First-principles data

With GLLB-SC, we obtain for Hf2TiGeO8 [P2] (+1.5% uniaxial strain along [001]) (remark: doubtful) a direction-averaged hole mass m_h (harmonic mean) of 3.581 m_0. With PBEsol, we obtain for ordered Ge0.25Si0.75 [Pmm2] (at 2 GPa) a direction-averaged hole mass m_h (harmonic mean) of 0.188 m_0. With PBEsol, we obtain for PbZrO3 [I4/m] (on the lattice of PbTiO3) a direction-averaged hole mass m_h (harmonic mean) of 1.240 m_0. With PBEsol, we obtain for Na5AlSe2S2 [P21] a direction-averaged hole mass m_h (harmonic mean) of 1.661 m_0. With PBE, we obtain for Pb3ZrTi2O9 [P4mm] a direction-averaged hole mass m_h (harmonic mean) of 0.622 m_0, a Hill-averaged shear modulus G_H of 31.49 GPa, a Hill Young's modulus E_H of 80.13 GPa, an elastic stiffness c11 of 174.3 GPa and an elastic stiffness c12 of 76.69 GPa. With PBE+D3(BJ), we obtain for ZnSn3O4 [I4mm] a direction-averaged hole mass m_h (harmonic mean) of 1.183 m_0. Calculations on cubic KPbCl3 with WC yield a direction-averaged hole mass m_h (harmonic mean) of 0.185 m_0. Calculations on B3N2P [Imm2] (+1.6% uniaxial strain along [100]) with PBE (remark: doubtful) yield a direction-averaged hole mass m_h (harmonic mean) of 0.323 m_0.